DFT results

r2SCAN+SOC predicts that Sc4RhPd3 (P4/mmm) has an enthalpy of formation of -0.97 eV per atom.